Calculated properties

* gas-phase reaction Ca(acnac)2 → Ca(acnac) + acnac, acnac: 4-methylamino-3-penten-2-onato: PBE0-D3(BJ) R(Ca-N_LG) in the reactant, LG = leaving group 2.346 Å, R(Ca-O_LG) in the reactant, LG = leaving group 2.192 Å, total Mayer-Wiberg bond order to the leaving ligand 0.35, q_Bader(leaving ligand) in the reactant -0.81 e, electronic dissociation energy to unrelaxed fragments 515 kJ/mol